[r²SCAN+rVV10] rhombohedral Nb₃WS₈ in R3m: Nb 4d orbital occupancy per atom = 4.0, W 5d orbital occupancy per atom = 4.8, S 3p orbital occupancy per atom = 4.4, centroid of the occupied S 3p PDOS (E_F = 0) = -3.38 eV
[r²SCAN+rVV10] hexagonal BaAgSb in P6₃/mmc: Ba 5p orbital occupancy per atom = 6.0, centre of gravity of the occupied Ba 5p states with respect to the top of the valence band = -14.06 eV, Ag 4d orbital occupancy per atom = 9.9, centre of gravity of the occupied Ag 4d states with respect to the top of the valence band = -5.18 eV, Sb 5s orbital occupancy per atom = 1.7, centre of gravity of the occupied Sb 5s states with respect to the top of the valence band = -9.46 eV
[DFT (r2SCAN)] monoclinic La₂RhCu₂ in C2/m: La 5d orbital occupancy per atom = 2.2, centroid of the occupied La 5d PDOS (E_F = 0) = -2.13 eV, La 4f orbital occupancy per atom = 0.2, centroid of the occupied La 4f PDOS (E_F = 0) = -1.91 eV, Rh 4d orbital occupancy per atom = 8.4, centroid of the occupied Rh 4d PDOS (E_F = 0) = -2.34 eV
[DFT (r2SCAN)] tetragonal Zr₂TiGa₂ in P4/mbm: Zr 4d orbital occupancy per atom = 3.1, centroid of the occupied Zr 4d PDOS (E_F = 0) = -1.45 eV, Ti 3d orbital occupancy per atom = 2.7, centroid of the occupied Ti 3d PDOS (E_F = 0) = -0.86 eV, Ga 4s orbital occupancy per atom = 1.1, centroid of the occupied Ga 4s PDOS (E_F = 0) = -6.52 eV
[DFT (r2SCAN)] MnAu6Ga2 in C2/c: Ga 4p orbital occupancy per atom = 2.4, centroid of the occupied Ga 4p PDOS (E_F = 0) = -4.22 eV
[DFT (r2SCAN)] rhombohedral Sc₃Ni₈Ga in R3m: Ga 4p orbital occupancy per atom = 2.6, centroid of the occupied Ga 4p PDOS (E_F = 0) = -3.82 eV
[DFT (r2SCAN)] Pd3S2 in R32: Pd 4d orbital occupancy per atom = 9.1, centroid of the occupied Pd 4d PDOS (E_F = 0) = -3.12 eV, S 3p orbital occupancy per atom = 4.4, centroid of the occupied S 3p PDOS (E_F = 0) = -4.89 eV
[DFT (r2SCAN)] monoclinic CaSnS₂ in P2₁/c: Sn 5s orbital occupancy per atom = 1.8, centre of gravity of the occupied Sn 5s states with respect to the top of the valence band = -5.88 eV, Sn 5p orbital occupancy per atom = 1.9, S 3p orbital occupancy per atom = 5.0, centre of gravity of the occupied S 3p states with respect to the top of the valence band = -3.37 eV